formula  case  functional  remark  energy of dissociation at 0 K [eV]
loss of neutral C2H4 from gas-phase Ir(C2H4)⁺ to give Ir⁺  -  ωB97M-V//ωB97X-D3(BJ)  not checked against measurements; a ground state's spin is unsure  3.32
gas-phase dissociation SnH3(vinyl)⁺ (rearranged) → SnH2(vinyl)⁺ + H  -  ωB97M-V//ωB97X-D3(BJ)  not checked against measurements  2.44
gas-phase dissociation Ti(OEt)2⁺ → Ti(OEt)⁺ + OEt  -  ωB97M-V//ωB97X-D3(BJ)  not checked against measurements; a structure keeps a stray imaginary mode  4.59
gas-phase formation of SiH3⁻ from Ir(SiH3)⁻ by loss of atomic Ir  -  ωB97M-V//ωB97X-D3(BJ)  not checked against measurements  3.35
the gas-phase dissociation InH2(hmds)⁺ → InH2⁺ + hmds  hmds: bis(trimethylsilyl)amido  ωB97M-V//ωB97X-D3(BJ)  not checked against measurements  2.47
dissociation of gaseous CH2OH⁺ into HOCH and H⁺  parent molecule: hydroxymethyl radical  ωB97M-V//ωB97X-D3(BJ)  not checked against measurements  9.42
the gas-phase dissociation ZrEtCl2⁺ → ZrCl2⁺ + C2H5  -  ωB97M-V//ωB97X-D3(BJ)  not checked against measurements  3.42
gas-phase dissociation Ru(PhEt)(dmbd)⁺ → Ru(dmbd) + PhEt⁺  PhEt: ethylbenzene, dmbd: 2,3-dimethylbutadiene  ωB97M-V//ωB97X-D3(BJ)  not checked against measurements  5.69
gas-phase dissociation ZnCl2(PH3)⁺ (in loosely held pieces) → ZnCl(PH3)⁺ + Cl  -  ωB97M-V//ωB97X-D3(BJ)  not checked against measurements; DFT may falsely share the charge between the ion's pieces  1.14
gas-phase dissociation GeH2Me⁺ → GeH2 + CH3⁺  -  ωB97M-V//ωB97X-D3(BJ)  not checked against measurements  4.59
the gas-phase dissociation IrCp(PH3)⁻ → Ir(PH3)⁻ + Cp  -  ωB97M-V//ωB97X-D3(BJ)  not checked against measurements; a ground state's spin is unsure  3.58
gas-phase dissociation Sn(iPr)⁻ → Sn⁻ + iPr  -  ωB97M-V//ωB97X-D3(BJ)  not checked against measurements  1.69
loss of OH from gas-phase Ge(OH)4⁺ to form Ge(OH)3⁺  -  ωB97M-V//ωB97X-D3(BJ)  not checked against measurements  1.17
gas-phase dissociation Rh(EtCp)(C2H4)2⁻ → Rh(EtCp)(C2H4)⁻ + C2H4  -  ωB97M-V//ωB97X-D3(BJ)  not checked against measurements; the ion is at best metastable  0.43
gas-phase dissociation SnMe(SiH3)⁻ → Sn(SiH3)⁻ + CH3  -  ωB97M-V//ωB97X-D3(BJ)  not checked against measurements  2.13
gas-phase dissociation HfF2(NMe2)2⁺ → HfF2(NMe2)⁺ + NMe2  -  ωB97M-V//ωB97X-D3(BJ)  not checked against measurements  3.09
loss of C2H4 from gas-phase AgCl(C2H4)⁺ to form AgCl⁺  -  ωB97M-V//ωB97X-D3(BJ)  not checked against measurements  1.50
the gas-phase dissociation Rh(MeCp)(C2H4)2⁻ → Rh(C2H4)2⁻ + MeCp  -  ωB97M-V//ωB97X-D3(BJ)  not checked against measurements; the ion is at best metastable  2.25
CoH2 + O⁺ dissociation channel of the isolated, rearranged Co(O)H2⁺ ion  -  ωB97M-V//ωB97X-D3(BJ)  not checked against measurements; unsure, as CCSD(T) disagrees; the double hybrid and the other functionals disagree  12.42
gas-phase dissociation BCl2(StBu)⁻ → BCl(StBu) + Cl⁻  -  ωB97M-V//ωB97X-D3(BJ)  not checked against measurements  1.65
the gas-phase dissociation RuF(OH)⁻ → RuF + OH⁻  -  ωB97M-V//ωB97X-D3(BJ)  not checked against measurements  4.00
the gas-phase dissociation H3PO3⁺ → HOPHO2⁺ (rearranged) + H  parent molecule: phosphonic acid  ωB97M-V//ωB97X-D3(BJ)  not checked against measurements  1.32
Cl loss from BCl2I⁺ to give BClI⁺ in the gas phase  -  ωB97M-V//ωB97X-D3(BJ)  not checked against measurements  2.34
the gas-phase dissociation MoCl5(OMe2)⁻ → MoCl5⁻ + Me2O  -  ωB97M-V//ωB97X-D3(BJ)  not checked against measurements; far from the other functionals  0.43
gas-phase dissociation HfI(NMe2)3⁻ → Hf(NMe2)3⁻ + I  -  ωB97M-V//ωB97X-D3(BJ)  not checked against measurements; the ion is at best metastable; a dipole-bound anion wouldn't show in this basis  3.92
gas-phase reaction TaCl2I⁻ → TaClI + Cl⁻  -  ωB97M-V//ωB97X-D3(BJ)  not checked against measurements; a ground state's spin is unsure  2.91
gas-phase reaction SbO2Cl⁻ → SbO2 + Cl⁻  -  ωB97M-V//ωB97X-D3(BJ)  not checked against measurements  2.34
the gas-phase dissociation InF(OH)⁻ → InF + OH⁻  -  ωB97M-V//ωB97X-D3(BJ)  not checked against measurements  2.58
the gas-phase dissociation MoBr(CO)4⁻ → MoBr(CO)3⁻ + CO  -  ωB97M-V//ωB97X-D3(BJ)  not checked against measurements  1.03
the gas-phase dissociation Hf(NEtMe)2⁺ (rearranged) → Hf(NEtMe)⁺ + NEtMe  -  ωB97M-V//ωB97X-D3(BJ)  not checked against measurements  4.27
gas-phase dissociation WMe5⁺ → WMe4⁺ + CH3  -  ωB97M-V//ωB97X-D3(BJ)  not checked against measurements  1.71
gas-phase dissociation LaCl3(NCMe)⁺ → LaCl2(NCMe) + Cl⁺  NCMe: acetonitrile  ωB97M-V//ωB97X-D3(BJ)  not checked against measurements  8.75